We ran rigid-ion Morse (force field) on LiNbO3-type magnesium metastannate and found that its relative energy taking the R-3 atomic ordering with 25% unlike-species pairs as zero is -78.98 meV atom⁻¹.